DFT results

[HSE06] non-crystalline Si0.74Ta0.19Y0.07O1.052N0.672 (remark: a learned potential made the glass): theoretical band gap (tail states included) = 3.469 eV
[HSE06] non-crystalline 83.7SiO2-16.3Sc2O3 (mol%) (remark: a learned potential made the glass): theoretical band gap (tail states included) = 5.555 eV
[HSE06] non-crystalline 91SiO2-9TiO2 (mol%) (remark: a learned potential made the glass): theoretical band gap (tail states included) = 5.778 eV
[HSE06] non-crystalline Ta0.45Si0.41Mg0.14O1.199N0.591 (remark: a learned potential made the glass): theoretical band gap (tail states included) = 3.338 eV
[HSE06] non-crystalline Si0.52Y0.25Sr0.23O1.525N0.08 (remark: a learned potential made the glass): theoretical band gap (tail states included) = 5.021 eV
[HSE06] amorphous Si50La38Al7Ti5 oxide (remark: a learned potential made the glass): theoretical band gap (tail states included) = 5.129 eV
[r2SCAN] amorphous Si63Y37 oxynitride with 16% N (remark: a learned potential made the glass): theoretical band gap (tail states included) = 3.923 eV
[HSE06] amorphous Si62Al38 oxynitride with 29% N (remark: a learned potential made the glass): theoretical band gap (tail states included) = 4.368 eV
[HSE06] non-crystalline 66Al2O3-21Y2O3-13Ta2O5 (mol%) (remark: a learned potential made the glass): theoretical band gap (tail states included) = 5.358 eV
[HSE06] non-crystalline 72.6SiO2-18.5Sc2O3-8.9Y2O3 (mol%) (remark: a learned potential made the glass): theoretical band gap (tail states included) = 5.767 eV
[r2SCAN] non-crystalline 45.6SrO-37.4SiO2-17Al2O3 (mol%) (remark: a learned potential made the glass): theoretical band gap (tail states included) = 4.160 eV
[r2SCAN] non-crystalline Si0.73Y0.27O1.548N0.211 (remark: a learned potential made the glass): theoretical band gap (tail states included) = 4.083 eV